With r2SCAN, we obtain for the (10-10) surface of Ca3PdIn3Ge2 [P-62m] (12.6 Å film) a surface energy of 0.93 J/m².
With HSE06, we obtain for the (1 0 0) face of monoclinic Au8Zn2Sn [C2/m] (21.2 Å film) a calculated band gap of 0.00 eV.
With v2-sregTM, we obtain for Ti substituting for Al in FeAl [Pm-3m] (1 in 16) a density of states within about 0.4 eV of the Fermi level of 1.042 states/eV per atom, a spin polarisation near the Fermi level of -62.14 %, a net spin moment of the cell of 9.648 μB and a largest spin moment on one atom of 0.979 μB.
Calculations on a (11-20)-oriented film of ScCu4P2 (about 8 Å thick (on the ordered crystal's own axes)) with r2SCAN yield a density of states within about 0.2 eV of the Fermi level of 0.219 states/eV per atom.
Calculations on tin substituting for gallium in tetragonal HfGaAl [P4/nmm] (1 in 8) with PBEsol yield a density of states within about 0.4 eV of the Fermi level of 0.413 states/eV per atom.
Calculations on RhPt8Pd2 [C2/m] with MVS yield a calculated band gap of 0.00 eV.
Calculations on a neutral tellurium-on-indium antisite (site 1 of 2) in tetragonal NiIn2Te4 [I-4] (35-atom cell) with PBEsol yield a density of states within about 0.4 eV of the Fermi level of 0.638 states/eV per atom.
Calculations on monoclinic MgPb2SnSe4 [C2/m] with PBEsol yield a calculated band gap of 0.23 eV.